Simulation summary

Calculations on rhodium vanadate (Cm) with DFT (r2SCAN) yield a magnetic moment of 0.00 μB/atom.
With DFT (r2SCAN), we obtain for AuMgLaP2 (P3m1) a magnetic moment of 0.00 μB/atom.